Relaxed structures from a DFT study of Ge substituting for Cu at the Σ5 (310)[001] symmetric tilt grain boundary in θ-CuAl2

They can include metastable forms and reference structures, such as a clean host or a free molecule. Learned potentials proposed many of the starting structures, and made any amorphous part.

A periodic cell (Al64Cu31Ge), relaxed in r2SCAN:
96
Lattice="12.0028 0 0 0 12.0028 0 0 0 9.5995" pbc="T T T"
Cu 3.002 3.001 1.196
Cu 8.989 3.005 1.197
Cu 5.997 5.995 1.195
Cu 11.999 5.994 1.196
Cu 3.004 8.988 1.195
Cu 8.991 8.99 1.196
Cu 5.997 11.996 1.195
Ge 11.999 11.995 1.195
Al 3.957 0.964 2.391
Al 6.945 2.044 2.399
Al 5.048 3.956 2.396
Al 11.026 3.957 2.397
Al 2.044 5.047 2.399
Al 8.036 5.051 2.398
Al 3.956 6.939 2.397
Al 9.95 6.942 2.397
Al 0.969 8.035 2.392
Al 6.945 8.036 2.396
Al 5.049 9.946 2.399
Al 8.039 11.026 2.394
Al 9.848 0.984 2.457
Al 0.982 2.146 2.456
Al 11.009 9.845 2.46
Al 2.147 11.008 2.458
Cu 3.023 3.008 3.607
Cu 8.982 3.022 3.607
Cu 5.997 5.996 3.596
Cu 11.998 5.997 3.595
Cu 3.011 8.968 3.606
Cu 8.971 8.979 3.607
Cu 5.996 11.998 3.595
Cu 11.997 11.997 3.59
Al 2.046 0.945 4.798
Al 8.037 0.951 4.808
Al 5.046 2.04 4.799
Al 11.047 2.05 4.8
Al 0.951 3.955 4.807
Al 6.944 3.955 4.801
Al 3.958 5.049 4.797
Al 9.958 5.044 4.799
Al 2.038 6.946 4.798
Al 8.037 6.94 4.799
Al 5.05 8.036 4.801
Al 11.042 8.036 4.81
Al 0.947 9.943 4.797
Al 6.949 9.952 4.796
Al 3.957 11.039 4.806
Al 9.947 11.044 4.797
Cu 2.999 2.999 5.994
Cu 8.993 2.999 5.996
Cu 5.997 5.995 5.995
Cu 11.999 5.995 5.996
Cu 3 8.992 5.995
Cu 8.994 8.992 5.996
Cu 5.997 11.996 5.995
Cu 11.998 11.996 5.996
Al 9.947 0.946 7.195
Al 3.956 0.951 7.183
Al 0.947 2.048 7.193
Al 6.948 2.039 7.192
Al 5.048 3.956 7.192
Al 11.04 3.956 7.183
Al 2.038 5.045 7.194
Al 8.038 5.051 7.191
Al 3.955 6.939 7.189
Al 9.955 6.945 7.193
Al 0.954 8.035 7.183
Al 6.946 8.035 7.19
Al 11.048 9.943 7.194
Al 5.046 9.951 7.192
Al 2.048 11.045 7.193
Al 8.038 11.04 7.183
Cu 3.011 3.021 8.384
Cu 8.971 3.011 8.385
Cu 5.996 5.996 8.394
Cu 11.997 5.996 8.396
Cu 3.025 8.978 8.383
Cu 8.983 8.971 8.384
Cu 5.997 11.997 8.395
Cu 12 11.998 8.401
Al 2.147 0.981 9.534
Al 11.008 2.146 9.535
Al 0.986 9.841 9.53
Al 9.846 11.012 9.534
Al 8.036 0.967 9.598
Al 5.048 2.045 9.592
Al 0.966 3.955 9.596
Al 6.941 3.954 9.594
Al 3.956 5.048 9.594
Al 9.95 5.049 9.592
Al 2.042 6.943 9.591
Al 8.034 6.944 9.595
Al 5.053 8.036 9.594
Al 11.028 8.035 9.598
Al 6.945 9.947 9.593
Al 3.958 11.024 9.597

A periodic cell (Al112Cu55Ge), relaxed in r2SCAN with the first 28 atoms held:
168
Lattice="9.5995 0 0 -2.3999 9.4891 0 0 0 26.7024" pbc="T T T"
Cu 1.197 1.057 0
Cu 3.603 1.057 0
Cu 5.996 1.057 0
Cu 8.403 1.057 0
Al 0 3.394 0
Al 4.8 3.394 0
Al 2.4 5.23 0
Al 7.2 5.23 0
Al 0 6.384 0
Al 4.8 6.384 0
Al 2.4 8.301 0
Al 7.2 8.301 0
Al 0 8.804 1.514
Al 4.8 8.804 1.514
Al 2.4 2.554 1.641
Al 7.2 2.554 1.641
Cu -1.173 4.744 1.987
Cu 1.174 4.744 1.987
Cu 3.627 4.744 1.987
Cu 5.973 4.744 1.987
Cu -1.173 4.744 24.716
Cu 1.174 4.744 24.716
Cu 3.627 4.744 24.716
Cu 5.973 4.744 24.716
Al 2.4 2.554 25.062
Al 7.2 2.554 25.062
Al 0 8.804 25.188
Al 4.8 8.804 25.188
Al -0.001 0.737 2.241
Al 4.798 0.741 2.24
Al 2.394 6.951 2.271
Al 7.194 6.951 2.272
Al -0.011 3.121 3.518
Al 4.791 3.123 3.523
Al -0.007 6.312 3.608
Al 4.793 6.313 3.609
Cu -1.206 8.572 3.784
Cu 1.185 8.578 3.778
Cu 3.595 8.575 3.781
Cu 5.986 8.575 3.783
Al 2.39 1.319 4.081
Al 7.192 1.319 4.077
Al 2.393 4.504 4.211
Al 7.193 4.503 4.212
Al 7.173 6.945 5.362
Al 2.373 6.95 5.35
Al -0.014 0.606 5.462
Al 4.787 0.608 5.453
Cu 1.185 2.845 5.73
Cu 3.581 2.841 5.743
Cu 5.983 2.843 5.736
Cu 8.381 2.838 5.732
Al -0.036 5.082 5.991
Al 4.775 5.09 5.983
Al -0.033 8.314 6.032
Al 4.776 8.313 6.038
Al 2.374 1.209 7.297
Al 7.179 1.216 7.298
Al 2.368 4.439 7.337
Al 7.178 4.419 7.343
Cu -1.244 6.674 7.602
Cu 1.144 6.687 7.554
Cu 3.561 6.677 7.582
Cu 5.966 6.683 7.594
Al 2.36 8.918 7.87
Al 7.164 8.912 7.883
Al -0.034 2.56 7.96
Al 4.774 2.557 7.975
Al 4.798 5.009 9.047
Al -0.047 5.002 9.097
Al -0.057 8.205 9.247
Al 4.76 8.205 9.225
Cu 5.987 0.925 9.548
Cu 1.169 0.93 9.568
Cu 3.564 0.938 9.577
Cu 8.369 0.944 9.57
Al 2.329 3.154 9.663
Al 7.166 3.214 9.734
Al 2.296 6.509 9.726
Al 7.157 6.382 9.832
Al 4.816 2.476 11.064
Al -0.026 2.562 11.093
Al 2.389 8.779 11.121
Al 7.205 8.781 11.115
Cu 1.186 4.815 11.273
Ge 3.516 4.834 11.383
Cu 5.977 4.75 11.407
Cu 8.34 4.758 11.37
Al -0.03 6.971 11.693
Al 4.912 7.079 11.667
Al 2.38 0.731 11.871
Al 7.201 0.697 11.854
Al 0.057 4.318 13.325
Al 0.012 1.183 13.376
Al 4.775 1.163 13.403
Al 7.297 3.104 13.375
Al 4.78 3.924 13.398
Al 7.171 6.098 13.361
Cu -1.217 8.42 13.362
Cu 1.189 8.436 13.357
Cu 3.592 8.417 13.356
Cu 6 8.449 13.386
Al 2.353 6.155 13.512
Al 2.316 2.944 13.813
Al 7.194 0.67 14.893
Al 2.382 0.521 14.973
Al -0.047 6.933 15.024
Al 4.802 6.915 15.003
Cu 3.567 4.728 15.325
Cu 6.007 4.715 15.314
Cu 8.353 4.716 15.318
Cu 1.199 4.737 15.377
Al 2.404 8.721 15.628
Al 7.167 8.727 15.633
Al -0.026 2.522 15.653
Al 4.779 2.504 15.719
Al 2.387 6.345 16.891
Al 7.182 6.334 16.878
Al 2.378 3.148 16.989
Al 7.183 3.172 16.985
Cu 1.18 0.892 17.189
Cu 3.581 0.878 17.197
Cu 5.994 0.892 17.168
Cu 8.379 0.905 17.167
Al 4.789 8.153 17.444
Al -0.018 8.149 17.462
Al -0.03 4.97 17.584
Al 4.785 4.966 17.567
Al -0.01 2.535 18.748
Al 4.793 2.531 18.749
Al 2.391 8.857 18.847
Al 7.178 8.859 18.841
Cu -1.214 6.63 19.104
Cu 1.186 6.626 19.103
Cu 3.589 6.627 19.096
Cu 5.984 6.626 19.093
Al 2.388 1.171 19.438
Al 7.192 1.178 19.427
Al 2.392 4.388 19.361
Al 7.194 4.39 19.366
Al -0.01 5.056 20.713
Al 4.79 5.058 20.71
Al -0.005 8.258 20.664
Al 4.793 8.264 20.656
Cu 1.198 2.817 20.98
Cu 3.596 2.814 20.975
Cu 5.998 2.817 20.978
Cu 8.396 2.813 20.98
Al -0.001 0.582 21.247
Al 4.801 0.582 21.248
Al 2.393 6.921 21.333
Al 7.19 6.92 21.333
Al 2.402 4.486 22.491
Al 7.2 4.484 22.491
Al 2.398 1.294 22.632
Al 7.197 1.296 22.635
Cu -1.196 8.552 22.92
Cu 1.196 8.553 22.922
Cu 3.605 8.553 22.916
Cu 5.996 8.553 22.919
Al 0.002 6.296 23.085
Al 4.8 6.295 23.083
Al 0 3.111 23.192
Al 4.8 3.112 23.191
Al 2.402 6.942 24.433
Al 7.199 6.942 24.433
Al 0.001 0.723 24.459
Al 4.803 0.722 24.458

A periodic cell (Al112Cu55Ge), relaxed in r2SCAN with the first 28 atoms held:
168
Lattice="9.5995 0 0 -2.3999 9.4891 0 0 0 26.7024" pbc="T T T"
Cu 1.197 1.057 0
Cu 3.603 1.057 0
Cu 5.996 1.057 0
Cu 8.403 1.057 0
Al 0 3.394 0
Al 4.8 3.394 0
Al 2.4 5.23 0
Al 7.2 5.23 0
Al 0 6.384 0
Al 4.8 6.384 0
Al 2.4 8.301 0
Al 7.2 8.301 0
Al 0 8.804 1.514
Al 4.8 8.804 1.514
Al 2.4 2.554 1.641
Al 7.2 2.554 1.641
Cu -1.173 4.744 1.987
Cu 1.174 4.744 1.987
Cu 3.627 4.744 1.987
Cu 5.973 4.744 1.987
Cu -1.173 4.744 24.716
Cu 1.174 4.744 24.716
Cu 3.627 4.744 24.716
Cu 5.973 4.744 24.716
Al 2.4 2.554 25.062
Al 7.2 2.554 25.062
Al 0 8.804 25.188
Al 4.8 8.804 25.188
Al -0.001 0.728 2.241
Al 4.8 0.728 2.242
Al 2.398 6.947 2.272
Al 7.196 6.946 2.272
Al -0.006 3.115 3.512
Al 4.795 3.114 3.513
Al -0.003 6.304 3.613
Al 4.796 6.302 3.616
Cu -1.2 8.561 3.784
Cu 1.192 8.563 3.785
Cu 3.6 8.561 3.784
Cu 5.991 8.562 3.787
Al 2.398 1.304 4.073
Al 7.198 1.305 4.072
Al 2.399 4.496 4.212
Al 7.196 4.496 4.212
Al 2.383 6.933 5.369
Al 7.186 6.933 5.371
Al -0.005 0.593 5.457
Al 4.793 0.591 5.458
Cu 1.193 2.83 5.719
Cu 3.59 2.825 5.728
Cu 5.993 2.828 5.721
Cu 8.39 2.826 5.726
Al -0.018 5.073 5.991
Al 4.782 5.07 5.994
Al -0.016 8.279 6.042
Al 4.786 8.282 6.043
Al 2.386 1.193 7.276
Al 7.182 1.195 7.281
Al 2.383 4.406 7.334
Al 7.182 4.404 7.335
Cu -1.226 6.649 7.609
Cu 1.171 6.646 7.602
Cu 5.973 6.646 7.606
Cu 3.574 6.651 7.6
Al 2.37 8.881 7.872
Al 7.181 8.887 7.865
Al 4.782 2.548 7.954
Al -0.015 2.551 7.953
Al -0.044 4.983 9.125
Al 4.757 4.98 9.122
Al 4.772 8.196 9.223
Al -0.02 8.169 9.256
Cu 1.19 0.935 9.523
Cu 3.571 0.914 9.548
Cu 5.967 0.923 9.53
Cu 8.368 0.919 9.548
Al 2.363 3.177 9.712
Al 7.157 3.186 9.715
Al 2.347 6.344 9.807
Al 7.157 6.359 9.824
Al -0.035 2.533 11.04
Al 7.231 8.764 11
Al 4.761 2.524 11.075
Al 2.37 8.736 11.09
Cu 1.17 4.74 11.359
Cu 3.508 4.681 11.363
Cu 8.329 4.722 11.359
Cu 5.975 4.752 11.361
Al 4.614 6.879 11.556
Al -0.049 6.934 11.702
Al 2.373 0.676 11.824
Al 7.137 0.78 11.786
Ge 5.95 8.331 13.349
Al 4.766 1.166 13.354
Al 0.03 1.261 13.355
Al 2.385 3.094 13.359
Al 7.143 3.071 13.365
Al -0.037 4.202 13.354
Al 4.759 4.278 13.354
Al 7.221 5.948 13.351
Al 2.336 6.078 13.351
Cu -1.259 8.433 13.354
Cu 1.161 8.417 13.353
Cu 3.566 8.414 13.353
Al 2.37 0.673 14.884
Al 7.138 0.773 14.922
Al -0.055 6.932 15.005
Al 4.607 6.879 15.15
Cu 1.167 4.74 15.349
Cu 3.504 4.682 15.342
Cu 8.325 4.723 15.347
Cu 5.971 4.755 15.347
Al 4.762 2.526 15.631
Al 2.367 8.738 15.616
Al -0.036 2.533 15.666
Al 7.227 8.769 15.706
Al 2.344 6.345 16.898
Al 7.154 6.361 16.882
Al 2.359 3.176 16.996
Al 7.151 3.184 16.993
Cu 1.19 0.935 17.182
Cu 3.57 0.915 17.16
Cu 5.966 0.921 17.174
Cu 8.367 0.92 17.161
Al -0.017 8.171 17.45
Al 4.779 8.197 17.483
Al -0.046 4.985 17.582
Al 4.756 4.981 17.586
Al 4.783 2.55 18.749
Al -0.015 2.554 18.752
Al 2.367 8.881 18.836
Al 7.179 8.886 18.842
Cu 1.171 6.647 19.103
Cu 5.973 6.645 19.1
Cu -1.226 6.651 19.097
Cu 3.574 6.652 19.104
Al 2.384 1.194 19.429
Al 7.18 1.194 19.426
Al 2.382 4.409 19.371
Al 7.183 4.405 19.37
Al -0.019 5.072 20.713
Al 4.78 5.071 20.711
Al -0.015 8.281 20.662
Al 4.787 8.282 20.661
Cu 1.192 2.832 20.984
Cu 3.59 2.825 20.975
Cu 5.992 2.83 20.982
Cu 8.389 2.825 20.979
Al -0.004 0.594 21.246
Al 4.795 0.592 21.246
Al 2.381 6.932 21.336
Al 7.184 6.933 21.333
Al 2.398 4.496 22.491
Al 7.197 4.496 22.49
Al 2.394 1.301 22.628
Al 7.192 1.303 22.632
Cu -1.2 8.56 22.918
Cu 1.193 8.563 22.921
Cu 3.601 8.56 22.918
Cu 5.992 8.562 22.919
Al 0 6.304 23.087
Al 4.798 6.303 23.086
Al -0.004 3.116 23.192
Al 4.797 3.116 23.19
Al 2.397 6.946 24.432
Al 7.197 6.946 24.433
Al -0.001 0.725 24.46
Al 4.803 0.724 24.46

A periodic cell (Al112Cu55Ge), relaxed in r2SCAN with the first 28 atoms held:
168
Lattice="9.5995 0 0 -2.3999 9.4891 0 0 0 26.7024" pbc="T T T"
Cu 1.197 1.057 0
Cu 3.603 1.057 0
Cu 5.996 1.057 0
Cu 8.403 1.057 0
Al 0 3.394 0
Al 4.8 3.394 0
Al 2.4 5.23 0
Al 7.2 5.23 0
Al 0 6.384 0
Al 4.8 6.384 0
Al 2.4 8.301 0
Al 7.2 8.301 0
Al 0 8.804 1.514
Al 4.8 8.804 1.514
Al 2.4 2.554 1.641
Al 7.2 2.554 1.641
Cu -1.173 4.744 1.987
Cu 1.174 4.744 1.987
Cu 3.627 4.744 1.987
Cu 5.973 4.744 1.987
Cu -1.173 4.744 24.716
Cu 1.174 4.744 24.716
Cu 3.627 4.744 24.716
Cu 5.973 4.744 24.716
Al 2.4 2.554 25.062
Al 7.2 2.554 25.062
Al 0 8.804 25.188
Al 4.8 8.804 25.188
Al -0.002 0.728 2.24
Al 4.801 0.731 2.241
Al 2.403 6.947 2.268
Al 7.201 6.943 2.27
Al -0.008 3.109 3.507
Al 4.801 3.114 3.517
Al -0.004 6.305 3.603
Al 4.803 6.3 3.614
Cu -1.198 8.556 3.778
Cu 1.196 8.563 3.777
Cu 3.605 8.559 3.784
Cu 5.996 8.558 3.782
Al 2.402 1.303 4.072
Al 7.203 1.303 4.066
Al 2.397 4.489 4.205
Al 7.198 4.487 4.208
Al -0.001 0.588 5.448
Al 2.395 6.935 5.359
Al 7.19 6.922 5.369
Al 4.8 0.589 5.453
Cu 1.194 2.821 5.709
Cu 3.6 2.828 5.739
Cu 6 2.82 5.729
Cu 8.392 2.821 5.732
Al -0.029 5.07 5.976
Al 4.812 5.074 5.996
Al -0.009 8.268 6.028
Al 4.803 8.271 6.042
Al 2.384 4.468 7.234
Al 2.392 1.175 7.254
Al 7.195 1.175 7.279
Al 7.189 4.395 7.353
Cu -1.207 6.634 7.604
Cu 3.603 6.647 7.599
Cu 5.998 6.637 7.614
Cu 1.187 6.656 7.574
Al 2.407 8.86 7.865
Al 7.185 8.864 7.861
Al -0.007 2.541 7.951
Al 4.81 2.554 7.972
Al 0.009 4.986 9.122
Al 4.793 5.015 9.197
Al -0.012 8.148 9.255
Al 4.788 8.133 9.29
Cu 1.183 0.885 9.492
Cu 3.59 0.896 9.488
Cu 5.996 0.892 9.54
Cu 8.371 0.901 9.539
Al 2.381 3.197 9.537
Al 7.225 3.202 9.719
Al 7.209 6.341 9.844
Al 2.407 6.366 9.791
Al -0.016 2.506 11.018
Al 4.907 2.565 10.991
Al 2.385 8.747 11.093
Al 7.114 8.732 11.082
Cu 1.27 4.817 11.29
Cu 6.003 4.749 11.384
Cu 8.386 4.705 11.412
Al 2.341 0.462 11.712
Al 4.697 6.849 11.738
Al -0.021 6.91 11.689
Al 7.15 0.716 11.849
Ge 2.634 3.002 12.08
Al 4.518 4.412 13.225
Al 7.052 3.208 13.329
Al 0.131 4.051 13.333
Al 7.151 6.12 13.316
Cu -1.269 8.412 13.327
Cu 1.161 8.421 13.343
Cu 3.552 8.44 13.349
Cu 5.941 8.447 13.333
Al -0.029 1.178 13.373
Al 4.726 1.179 13.358
Al 2.291 6.13 13.387
Al 2.383 2.862 14.489
Al 7.156 0.73 14.839
Al 2.35 0.326 15.018
Al -0.085 6.938 15.008
Al 4.789 6.977 15.003
Cu 8.32 4.74 15.251
Cu 5.966 4.757 15.254
Cu 1.156 4.818 15.408
Cu 3.548 4.832 15.426
Al 4.821 2.582 15.644
Al 2.409 8.741 15.618
Al 7.089 8.734 15.624
Al -0.081 2.575 15.706
Al 7.159 6.348 16.862
Al 2.356 6.413 16.933
Al 7.151 3.242 16.97
Cu 5.968 0.954 17.136
Cu 1.162 0.931 17.18
Cu 3.568 0.947 17.18
Cu 8.351 0.947 17.152
Al 2.36 3.248 17.155
Al -0.027 8.188 17.452
Al 4.767 8.208 17.465
Al -0.059 5.011 17.589
Al 4.781 5.025 17.586
Al 4.782 2.573 18.747
Al -0.033 2.566 18.756
Al 2.369 8.909 18.831
Al 7.157 8.9 18.83
Cu -1.233 6.669 19.09
Cu 1.163 6.678 19.127
Cu 3.574 6.687 19.121
Cu 5.971 6.667 19.095
Al 2.375 1.206 19.436
Al 7.171 1.21 19.412
Al 7.176 4.421 19.358
Al 2.375 4.478 19.465
Al -0.043 5.088 20.72
Al 4.793 5.091 20.714
Al -0.021 8.297 20.669
Al 4.787 8.31 20.66
Cu 1.183 2.84 20.989
Cu 3.587 2.839 20.983
Cu 5.987 2.843 20.976
Cu 8.381 2.838 20.974
Al -0.009 0.602 21.244
Al 4.791 0.608 21.25
Al 2.381 6.945 21.349
Al 7.178 6.939 21.332
Al 2.394 4.502 22.5
Al 7.197 4.502 22.495
Al 2.388 1.309 22.63
Al 7.192 1.312 22.627
Cu -1.202 8.565 22.919
Cu 1.191 8.572 22.926
Cu 3.599 8.57 22.917
Cu 5.99 8.57 22.92
Al -0.002 6.31 23.095
Al 4.801 6.311 23.094
Al -0.011 3.12 23.192
Al 4.794 3.118 23.191
Al 2.399 6.949 24.434
Al 7.196 6.948 24.433
Al -0.001 0.731 24.461
Al 4.801 0.734 24.463

A slab (Al112Cu55Ge), relaxed in r2SCAN with the first 28 atoms held:
168
Lattice="9.5995 0 0 -2.3999 9.4891 0 0 0 38.23" pbc="T T F"
Cu -1.171 4.779 16.171
Cu 1.175 4.779 16.171
Cu 3.628 4.779 16.171
Cu 5.974 4.779 16.171
Al 2.402 2.585 16.505
Al 7.201 2.585 16.505
Al 0.002 8.845 16.641
Al 4.801 8.845 16.641
Al 0.002 6.408 18.136
Al 4.801 6.408 18.136
Cu 1.198 1.093 18.152
Cu 3.605 1.093 18.152
Cu 5.998 1.093 18.152
Cu 8.405 1.093 18.152
Al 0.002 3.423 18.158
Al 4.801 3.423 18.158
Al 2.402 5.254 18.166
Al 7.201 5.254 18.166
Al 2.402 8.339 18.163
Al 7.201 8.339 18.163
Al 0.002 8.835 19.67
Al 4.801 8.835 19.67
Al 2.402 2.576 19.808
Al 7.201 2.576 19.808
Cu -1.171 4.767 20.154
Cu 1.176 4.767 20.154
Cu 3.628 4.767 20.154
Cu 5.975 4.767 20.154
Ge 1.222 4.75 6.335
Al 7.192 0.106 6.519
Al 2.418 0.159 6.516
Al 4.771 6.902 6.603
Al -0.19 7.002 6.663
Cu -1.181 4.743 6.802
Cu 3.566 4.728 6.754
Cu 5.97 4.736 6.771
Al 7.193 8.766 7.135
Al 4.788 2.608 7.177
Al 2.403 8.733 7.152
Al -0.007 2.647 7.288
Al 2.414 6.346 8.319
Al 7.172 6.332 8.277
Al 2.428 3.216 8.428
Al 7.17 3.215 8.357
Cu 1.213 0.99 8.607
Cu 3.61 0.969 8.633
Cu 6.009 0.973 8.617
Cu 8.394 0.973 8.628
Al 4.781 5.04 9.006
Al 0.042 5.05 9.003
Al 4.812 8.247 8.985
Al 0.025 8.281 9.019
Al 0 2.609 10.179
Al 4.809 2.597 10.179
Al 2.425 8.927 10.289
Al 7.204 8.93 10.27
Cu -1.193 6.684 10.524
Cu 1.214 6.681 10.539
Cu 6.02 6.685 10.541
Cu 3.622 6.694 10.565
Al 7.201 4.435 10.77
Al 2.408 4.459 10.79
Al 2.397 1.225 10.883
Al 7.201 1.234 10.875
Al 0.005 8.317 12.109
Al 4.805 8.324 12.118
Al 0 5.126 12.153
Al 4.811 5.118 12.152
Cu 1.199 2.881 12.403
Cu 3.596 2.879 12.412
Cu 5.997 2.876 12.409
Cu 8.398 2.886 12.404
Al -0.001 0.628 12.68
Al 4.798 0.629 12.687
Al 2.41 6.97 12.78
Al 7.208 6.978 12.777
Al 2.397 4.541 13.943
Al 7.195 4.539 13.939
Al 2.394 1.346 14.06
Al 7.198 1.347 14.063
Cu -1.197 8.601 14.365
Cu 1.197 8.599 14.363
Cu 3.602 8.601 14.378
Cu 5.996 8.6 14.366
Al 0.003 6.338 14.537
Al 4.798 6.341 14.541
Al 0 3.158 14.626
Al 4.8 3.154 14.633
Al -0.003 0.769 15.909
Al 4.797 0.767 15.912
Al 2.396 6.984 15.894
Al 7.202 6.986 15.893
Al 0.002 0.747 20.406
Al 4.8 0.748 20.408
Al 2.401 6.97 20.434
Al 7.201 6.97 20.432
Al 0.005 3.137 21.675
Al 4.804 3.138 21.676
Al 0.002 6.319 21.792
Al 4.801 6.319 21.792
Cu -1.193 8.579 21.951
Cu 1.2 8.579 21.956
Cu 3.607 8.579 21.952
Cu 6 8.578 21.956
Al 2.405 1.327 22.241
Al 7.205 1.325 22.242
Al 2.401 4.529 22.38
Al 7.203 4.529 22.381
Al 0.007 0.615 23.629
Al 4.806 0.616 23.627
Al 2.41 6.953 23.565
Al 7.21 6.953 23.565
Cu 1.208 2.858 23.893
Cu 3.604 2.861 23.891
Cu 6.008 2.857 23.891
Cu 8.405 2.86 23.891
Al 0.008 5.105 24.182
Al 4.807 5.105 24.183
Al 0.005 8.295 24.216
Al 4.805 8.296 24.216
Al 2.411 1.216 25.431
Al 7.212 1.216 25.431
Al 2.408 4.422 25.535
Al 7.209 4.422 25.534
Cu -1.187 6.671 25.812
Cu 1.211 6.672 25.808
Cu 3.612 6.672 25.812
Cu 6.011 6.672 25.807
Al 2.412 8.912 26.046
Al 7.213 8.911 26.048
Al 0.01 2.6 26.122
Al 4.81 2.599 26.121
Al 0.015 5.01 27.337
Al 4.814 5.009 27.336
Al 0.016 8.226 27.448
Al 4.816 8.226 27.449
Cu 1.219 0.974 27.669
Cu 3.611 0.974 27.668
Cu 6.018 0.974 27.668
Cu 8.41 0.974 27.668
Al 2.412 3.208 27.942
Al 7.211 3.208 27.941
Al 2.41 6.373 28.046
Al 7.211 6.373 28.045
Al 0.012 2.523 29.244
Al 4.812 2.523 29.244
Al 2.418 8.834 29.189
Al 7.218 8.833 29.188
Cu -1.182 4.744 29.587
Cu 1.208 4.745 29.586
Cu 3.617 4.745 29.586
Cu 6.008 4.745 29.584
Al 2.415 0.627 29.929
Al 7.215 0.627 29.928
Al 0.012 6.979 29.862
Al 4.811 6.979 29.862
Al 2.412 6.385 31.026
Al 7.211 6.384 31.025
Al 2.418 3.047 31.086
Al 7.216 3.047 31.085
Cu -1.197 8.516 31.418
Cu 1.224 8.517 31.417
Cu 3.603 8.517 31.419
Cu 6.024 8.517 31.416
Al 0.014 1.194 31.629
Al 4.813 1.196 31.629
Al 0.018 3.908 31.701
Al 4.819 3.911 31.702

A slab (Al112Cu55Ge), relaxed in r2SCAN with the first 28 atoms held:
168
Lattice="9.5995 0 0 -2.3999 9.4891 0 0 0 38.23" pbc="T T F"
Cu -1.171 4.779 16.171
Cu 1.175 4.779 16.171
Cu 3.628 4.779 16.171
Cu 5.974 4.779 16.171
Al 2.402 2.585 16.505
Al 7.201 2.585 16.505
Al 0.002 8.845 16.641
Al 4.801 8.845 16.641
Al 0.002 6.408 18.136
Al 4.801 6.408 18.136
Cu 1.198 1.093 18.152
Cu 3.605 1.093 18.152
Cu 5.998 1.093 18.152
Cu 8.405 1.093 18.152
Al 0.002 3.423 18.158
Al 4.801 3.423 18.158
Al 2.402 5.254 18.166
Al 7.201 5.254 18.166
Al 2.402 8.339 18.163
Al 7.201 8.339 18.163
Al 0.002 8.835 19.67
Al 4.801 8.835 19.67
Al 2.402 2.576 19.808
Al 7.201 2.576 19.808
Cu -1.171 4.767 20.154
Cu 1.176 4.767 20.154
Cu 3.628 4.767 20.154
Cu 5.975 4.767 20.154
Ge 3.568 4.757 6.332
Al 2.401 0.11 6.513
Al 7.205 0.173 6.52
Al -0.004 6.909 6.601
Al 4.962 7.01 6.663
Cu -1.178 4.737 6.772
Cu 1.225 4.74 6.758
Cu 5.973 4.753 6.796
Al 2.41 8.745 7.135
Al 0.01 2.614 7.178
Al 7.213 8.767 7.152
Al 4.805 2.655 7.285
Al 7.223 6.33 8.28
Al 2.391 6.362 8.312
Al 2.371 3.223 8.424
Al 7.221 3.224 8.357
Cu 1.2 0.979 8.633
Cu 3.588 0.994 8.6
Cu 6.003 0.977 8.622
Cu 8.397 0.986 8.626
Al 0.03 5.049 9.005
Al 4.764 5.054 9.002
Al -0.005 8.259 8.981
Al 4.797 8.285 9.025
Al -0.009 2.607 10.18
Al 4.788 2.611 10.177
Al 2.385 8.942 10.275
Al 7.205 8.927 10.281
Cu -1.203 6.685 10.541
Cu 3.599 6.694 10.535
Cu 6.006 6.68 10.53
Cu 1.193 6.71 10.56
Al 7.208 4.439 10.771
Al 2.4 4.467 10.788
Al 2.399 1.235 10.881
Al 7.195 1.237 10.875
Al -0.007 5.123 12.148
Al -0.004 8.331 12.117
Al 4.803 8.322 12.109
Al 4.802 5.131 12.155
Cu 1.198 2.887 12.412
Cu 3.594 2.891 12.406
Cu 5.996 2.887 12.398
Cu 8.398 2.877 12.41
Al -0.001 0.631 12.685
Al 4.796 0.635 12.684
Al 2.402 6.979 12.778
Al 7.204 6.977 12.779
Al 2.396 4.549 13.942
Al 7.199 4.539 13.94
Al 2.398 1.35 14.059
Al 7.195 1.349 14.063
Cu -1.198 8.601 14.368
Cu 1.196 8.605 14.372
Cu 3.601 8.605 14.363
Cu 5.995 8.601 14.368
Al 0.001 6.342 14.542
Al 4.795 6.342 14.539
Al 0.001 3.154 14.632
Al 4.796 3.16 14.624
Al -0.001 0.767 15.911
Al 4.8 0.772 15.911
Al 2.399 6.987 15.893
Al 7.194 6.985 15.894
Al 0.001 0.747 20.406
Al 4.801 0.748 20.408
Al 2.401 6.97 20.432
Al 7.201 6.969 20.433
Al 0.005 3.137 21.675
Al 4.805 3.139 21.677
Al 0.003 6.319 21.792
Al 4.801 6.319 21.792
Cu -1.193 8.579 21.953
Cu 1.2 8.578 21.956
Cu 3.607 8.578 21.954
Cu 5.999 8.578 21.955
Al 2.405 1.326 22.241
Al 7.202 1.325 22.242
Al 2.401 4.528 22.38
Al 7.201 4.528 22.382
Al 0.006 0.614 23.629
Al 4.806 0.615 23.628
Al 2.409 6.952 23.565
Al 7.209 6.952 23.565
Cu 1.207 2.856 23.892
Cu 3.604 2.86 23.892
Cu 6.007 2.857 23.893
Cu 8.404 2.86 23.891
Al 0.007 5.104 24.183
Al 4.807 5.104 24.183
Al 0.005 8.293 24.216
Al 4.805 8.294 24.216
Al 2.41 1.215 25.432
Al 7.211 1.215 25.431
Al 2.408 4.421 25.535
Al 7.207 4.422 25.534
Cu -1.188 6.67 25.812
Cu 1.21 6.67 25.809
Cu 3.612 6.671 25.812
Cu 6.009 6.671 25.808
Al 2.411 8.91 26.047
Al 7.211 8.91 26.048
Al 0.009 2.598 26.122
Al 4.809 2.599 26.122
Al 0.012 5.009 27.338
Al 4.812 5.008 27.338
Al 0.014 8.225 27.449
Al 4.815 8.225 27.449
Cu 1.217 0.973 27.67
Cu 3.609 0.973 27.668
Cu 6.016 0.973 27.67
Cu 8.408 0.973 27.668
Al 2.409 3.206 27.943
Al 7.209 3.207 27.942
Al 2.408 6.372 28.046
Al 7.208 6.372 28.046
Al 0.009 2.52 29.245
Al 4.809 2.521 29.245
Al 2.415 8.832 29.19
Al 7.215 8.832 29.19
Cu -1.185 4.743 29.587
Cu 1.205 4.743 29.587
Cu 3.615 4.743 29.588
Cu 6.005 4.743 29.586
Al 2.412 0.626 29.93
Al 7.212 0.626 29.929
Al 0.008 6.978 29.863
Al 4.809 6.978 29.863
Al 2.409 6.384 31.026
Al 7.208 6.383 31.027
Al 2.414 3.045 31.087
Al 7.213 3.046 31.087
Cu -1.2 8.515 31.419
Cu 1.22 8.515 31.418
Cu 3.599 8.517 31.419
Cu 6.02 8.515 31.418
Al 0.009 1.193 31.632
Al 4.805 1.194 31.63
Al 0.015 3.907 31.702
Al 4.815 3.909 31.703
